DFT results

According to r2SCAN + transition-state theory with r2SCAN vibrations, Ru2Al3 (I4/mmm) (stoichiometric crystal) (remark: this method missed its lab check on diffusion in compounds; uses lower magnetic states in which it wasn't relaxed; a lower path may exist) has a local Arrhenius slope −k_B ∂ln D/∂(1/T) at 300 °C for net-transport, non-tracer D of Ru within the basal plane of 4.72 eV, a log10 D of Ru (D in cm²/s, net transport, not tracer) at 100 °C, perpendicular to the c axis of -65.2, a log10 D of Ru (D in cm²/s, net transport, not tracer) at 300 °C, perpendicular to the c axis of -43.0, a log10 D of Ru (D in cm²/s, net transport, not tracer) at 400 °C, perpendicular to the c axis of -36.8, a basal-plane Arrhenius prefactor of the net-transport diffusivity of Ru, not tracer of 0.03 cm²/s and a ΔV* for Ru diffusion ⊥ c (net transport, not tracer) of 0.91 atomic volumes.
At the PBEsol + transition-state theory with r2SCAN vibrations level, Ru2Si (Pnma) (off-stoichiometric, +0.2 at.% Ru) (remark: the same calculation in r2SCAN missed its lab check on diffusion in compounds; a lower path may exist) shows a local Arrhenius slope at 300 °C, as an activation energy, of the net-transport (not tracer) diffusivity of Ru in the a direction of 3.95 eV, a base-10 logarithm of the net-transport diffusion coefficient of ruthenium along [100], as distinct from its tracer value, in cm²/s at 100 °C of -53.3, a base-10 logarithm of the net-transport diffusion coefficient of ruthenium along [100], as distinct from its tracer value, in cm²/s at 300 °C of -34.6 and a base-10 logarithm of the net-transport diffusion coefficient of ruthenium along [100], as distinct from its tracer value, in cm²/s at 400 °C of -29.5.
At the r2SCAN + transition-state theory with r2SCAN vibrations level, Ru (P63/mmc) (remark: this method missed its lab check on diffusion in compounds, but not in pure metals) shows an E_a(Ru, ∥ c, 300 °C) for net transport, non-tracer of 5.27 eV, a log10 of the mass-transport (non-tracer) diffusion coefficient of Ru along the c axis in cm²/s at 100 °C of -70.8, a log10 of the mass-transport (non-tracer) diffusion coefficient of Ru along the c axis in cm²/s at 300 °C of -45.9, a log10 of the mass-transport (non-tracer) diffusion coefficient of Ru along the c axis in cm²/s at 400 °C of -39.0, a pre-exponential factor of the net-transport (non-tracer) diffusion coefficient of Ru along the c axis of 3 cm²/s and a V_a of D_Ru parallel to the c-axis (net-transport diffusivity, not tracer) of 0.89 atomic volumes.
At the PBEsol + transition-state theory with r2SCAN vibrations level, RuSi (Pm-3m) (0.2 at.% excess Si) (remark: the same calculation in r2SCAN missed its lab check on diffusion in compounds; a lower path may exist) shows a local Arrhenius slope at 300 °C, as an activation energy, of the net-transport (not tracer) diffusivity of Ru of 4.10 eV, a log₁₀(D / cm² s⁻¹) for net Ru transport at 100 °C (non-tracer) of -55.2, a log₁₀(D / cm² s⁻¹) for net Ru transport at 300 °C (non-tracer) of -35.9 and a log₁₀(D / cm² s⁻¹) for net Ru transport at 400 °C (non-tracer) of -30.5.